Calculations on Si at the Σ17 (530)[001] STGB in bcc Mo (one solute atom per 0.87 nm²) with DFT (PBEsol) (remark: the same calculation in r2SCAN missed its lab check) yield a segregation energy at the preferred site with respect to the substitutional position in bulk Mo (negative = exothermic) of -0.51 eV.